DFT results

We ran SevenNet-l3i5 (machine-learned potential) on orthorhombic Sn5GaFe10 (Immm) (remark: doubtful: it relaxed to a cell whose proportions differ from the given one's by over 8%) and found that its isotropic shear modulus μ (Hill approximation) is 31.07 GPa, its Young's modulus E in the Hill approximation is 86.27 GPa, its largest normal-mode wavenumber at the simulation cell's Brillouin-zone center is 252.1 cm^-1, its mixing enthalpy with respect to Cmmm Fe5Ga3 and Cmmm Fe5Sn3 is 0.446 meV per atom, its Poisson's ratio (Voigt–Reuss–Hill average) is 0.388 and its speed of sound (longitudinal, polycrystalline) is 4.437 km/s.
When monoclinic HfSc5N6 (C2/m) is calculated with DFT (r2SCAN), the average DOS within approximately ±0.4 eV of the Fermi level is 0.122 states/eV per atom.
When a Li atom occupying a Cu lattice site in chalcopyrite copper gallium telluride (I-42d) (1 in 8) is calculated with r2SCAN+D3(BJ)-ATM, the energy of substitution is -1.5 eV.
We ran DFT-PBEsol on tetragonal SnAgBaNaS4 (I-4) and found that its isotropic shear modulus μ (Hill approximation) is 14.80 GPa, its Young's modulus E in the Hill approximation is 39.55 GPa, its stiffness matrix element C11 is 75.62 GPa and its stiffness matrix element C12 is 37.37 GPa.
When an Y atom occupying an In lattice site in blue gold (In2Au) (1 in 16) is calculated with SOGGA, the average DOS within approximately ±0.4 eV of the Fermi level is 0.348 states/eV per atom.
We ran DFT-PBEsol on tetragonal Rh5Sc2B2Si (P4/mbm) and found that its average DOS within approximately ±0.4 eV of the Fermi level is 0.271 states/eV per atom.
We ran r2SCAN+SOC on a Sb atom occupying an In lattice site in Bi2Te3-type diindium tritelluride (1 in 14) (remark: doubtful: the cells may differ in a second way, such as a distortion that only some of them made, so their differences needn't come from the stated change) and found that its average DOS within approximately ±0.4 eV of the Fermi level is 0.138 states/eV per atom.
When SnGeTe2 (Cm) is calculated with DFT (r2SCAN), the heat of formation is -0.1 eV/atom.
We ran hybrid DFT (HSE06) on the (010) face of orthorhombic strontium zirconium selenide (SrZrSe3) (Pnma) (5.9 Å film) and found that its average distance from each atom to its closest neighbor is 2.619 Å, its film thickness t from the outermost nuclear positions is 6.413 Å and its minimum nearest-neighbour distance is 2.424 Å.
When Mo2STe3 (Pmn21) is calculated with rVV10, the heat of formation is -0.4 eV/atom.
When the monoclinic Ni5As (110) surface (C2/m) (8.1 Å film) is calculated with r2SCAN+rVV10, the E_surf is 2.0 J m-2.
When the hexagonal ZrSc2O (10-10) surface (P6_3/mmc) (5.4 Å film) is calculated with vdW-DF3-opt1 (remark: doubtful: the average over energy may be far from the value at the Fermi level itself, and can even change the other way), the average DOS within approximately ±0.2 eV of the Fermi level is 1.082 states/eV per atom.
We ran v2-sregTM on tetragonal Sn2ZnTm (P4/nmm) and found that its average DOS within approximately ±0.2 eV of the Fermi level is 1.487 states/eV per atom, its spin polarisation in the vicinity of the Fermi level is -67.83 % and its maximum local spin moment is 1.457 μ_B.
We ran SOGGA11 on a Ti atom occupying an In lattice site in orthorhombic InAg2MgF7 (Imma) (1 in 4) (remark: doubtful: it includes the strain energy of another functional's geometry) and found that its energy of substitution is -2.8 eV.
We ran hybrid DFT (HSE06) on Li4CuNBr2 (Immm) (remark: doubtful: it includes the strain energy of another functional's geometry) and found that its heat of formation is -1.0 eV/atom.
We ran MS2 on HfV (Pm-3m) and found that its theoretical band-gap energy is 0.0 eV.
When monoclinic Cu2C2N2TeS (Pm) is calculated with DFT (r2SCAN), the m_h* (harmonic average over directions) is 0.465 m_0.
When the tetragonal Al5Ni2Ti (100) surface (I4/mmm) (7.8 Å film) is calculated with r2SCAN+rVV10, the work function φ is 4.6 eV.
When a (100)-cut slab of Zr2Ge (about 8 Å thick, with Sn for the outermost Ge) is calculated with DFT-PBEsol, the work function φ is 3.9 eV.
We ran DFT (r2SCAN) on triclinic Ga2NiCoPt2 (P-1) and found that its unit-cell edge length a is 3.806 Å, its b-axis length is 4.564 Å, its c is 5.271 Å, its ρ_calc is 13.32 g/cc, its average distance from each atom to its closest neighbor is 2.571 Å and its mean separation ⟨d⟩ between nickel and its 12 closest neighbors is 2.675 Å.
We ran DFT-PBEsol on a neutral Sb vacancy in cubic Sn3Sb4 (P-43m) (28-atom cell, Sb-rich) and found that its ΔE_f is 1.0 eV.
When a H atom occupying an O lattice site in geikielite (magnesium metatitanate) (R-3) (1 in 24) is calculated with hybrid DFT (HSE06), the theoretical largest energy gap near the Fermi level is 3.220 eV, the theoretical electronic gap between occupied and empty levels is 2.010 eV, the cell spin magnetic moment is 1 μ_B and the maximum local spin moment is 0.662 μ_B. In the lab, undoped MgTiO3 (R-3) shows a band gap of 3.7 eV (298 K).
When Co at a substitutional site (12-fold site) in δ-chromium metal (1 in 32) is calculated with DFT (r2SCAN), the energy of substitution is 0.2 eV.
We ran DFT-PBEsol on neutral antisite Mg on the Zn sublattice (site 2 of 4) in trigonal Zn8ScMg3 (P3m1) (36-atom cell) and found that its average DOS within approximately ±0.4 eV of the Fermi level is 0.361 states/eV per atom.